DFT results

optPBE-vdW run on TiRhCo4 [F-43m], neutral Co vacancy, 24-atom cell, from the pure elements (remark: doubtful) finished: formation energy = 1.09 eV
MS1 run on RbKPb2As2 [P3m1], neutral vacant As site (site 1 of 2), 24-atom cell, from the pure elements finished: formation energy = 1.24 eV
DFT-PBEsol run on AcMoGeO6 [P312], neutral Ge interstitial, 27-atom cell, from the pure elements (remark: doubtful) finished: formation energy = 2.53 eV
PET-MAD-S 1.6 (machine-learned potential) run on Hf2Zr2N3 [P-1], neutral vacant N site (next to 3 Hf and 3 Zr), 28-atom cell, from the pure elements finished: formation energy = 4.10 eV
r2SCAN+SOC run on Mg2LaSi2 [P4/mmm], neutral vacant Si site, 40-atom cell, from the pure elements (remark: doubtful: it includes the strain energy of another functional's geometry) finished: formation energy = 1.39 eV
DFT-HSE06 run on In5Sn2 [C2/m], neutral vacant In site (site 1 of 3), 28-atom cell, In-rich (remark: doubtful: it includes the strain energy of another functional's geometry) finished: formation energy = 0.25 eV
SCAN run on SnGe4Si [P1], neutral vacant Sn site (next to 4 Ge), 24-atom cell, from the pure elements (remark: doubtful: it includes the strain energy of another functional's geometry) finished: formation energy = 2.47 eV
r2SCAN+SOC run on Mg5In2Ga [C2/m], neutral Mg self-interstitial, 32-atom cell, from the pure elements (remark: doubtful: it includes the strain energy of another functional's geometry) finished: formation energy = 0.86 eV
DFT-PBEsol run on Al3NP2 [P3m1], neutral vacant N site (4-fold site), 36-atom cell, from the pure elements (remark: doubtful) finished: formation energy = 3.11 eV
DFT-HSE06 run on Ga4AlAs4Sb [R3m], neutral Al antisite on the Ga site (site 4 of 4), 30-atom cell, from the pure elements (remark: doubtful: it includes the strain energy of another functional's geometry) finished: formation energy = -0.31 eV
DFT-HSE06 run on Ti7Bi [I4/mmm], neutral Ti antisite on the Bi site, 32-atom cell, Bi-rich (remark: doubtful: it includes the strain energy of another functional's geometry) finished: formation energy = 1.30 eV
DFT-PBEsol run on NbMo11Al4 [Amm2], neutral Nb antisite on the Mo site (site 1 of 6), 32-atom cell, from the pure elements finished: formation energy = -0.01 eV
DFT-PBEsol run on TiNi6Ge [P4/mmm], neutral vacant Ge site, 32-atom cell, from the pure elements finished: formation energy = 3.09 eV
DFT-HSE06 run on YRuGa5 [P4/mmm], neutral Ru antisite on the Y site, 28-atom cell, from the pure elements (remark: doubtful: it includes the strain energy of another functional's geometry) finished: formation energy = 4.30 eV
MACE-MPA-0 (machine-learned potential) run on Pd2GeO6, neutral vacant O site (next to 3 Pd) in a sheet, 27-atom cell, from the pure elements finished: formation energy = 2.03 eV
MS-B86bl run on InGa2AlAs4 [Pmm2], neutral As vacancy (next to 2 Al and 2 In), 32-atom cell, from the pure elements (remark: doubtful: it includes the strain energy of another functional's geometry) finished: formation energy = 2.83 eV
DFT-PBEsol run on Ti8CN4 [R-3m], neutral Ti vacancy (4-fold site), 26-atom cell, from the pure elements finished: formation energy = 4.52 eV
PET-OMat-S (machine-learned potential) run on PuTe2 [P4/nmm], neutral Pu vacancy, 24-atom cell, Te-rich finished: formation energy = 0.23 eV
vdW-DF2 run on MgCu9In2 [C2/m], neutral vacant Cu site (site 1 of 3), 36-atom cell, from the pure elements (remark: doubtful: it includes the strain energy of another functional's geometry) finished: formation energy = -0.25 eV
DFT-PBEsol run on La2GeS5 [Pbam], neutral vacant Ge site, 32-atom cell, from the pure elements finished: formation energy = 2.79 eV
HSE06+D3(BJ) run on ZrTiTe4 [P2/m], neutral N interstitial, 48-atom cell, from the pure elements (remark: doubtful: it includes the strain energy of another functional's geometry) finished: formation energy = -0.08 eV
DFT-PBEsol run on MgAg5Zn [P4/mmm], neutral vacant Ag site (12-fold site), 28-atom cell, from the pure elements finished: formation energy = 0.94 eV
TPSS run on In6P2As3Sb [P2/m], neutral vacant As site (site 1 of 2), 24-atom cell, from the pure elements (remark: doubtful: it includes the strain energy of another functional's geometry) finished: formation energy = 0.69 eV
DFT-HSE06 run on Cd2Zn5S6Se [R3m], neutral Zn-on-Cd antisite (next to 4 S), 42-atom cell, from the pure elements finished: formation energy = -0.52 eV